K impurity at the Σ9 (221)[1$\bar{1}$0] symmetric tilt grain boundary in face-centered cubic Au, one impurity atom per 0.77 nm² by r²SCAN (remark: not checked against measurements) → free-surface segregation energy from a substitutional site in bulk Au (negative if bound) (solute left where the cleavage finds it) -2.19 eV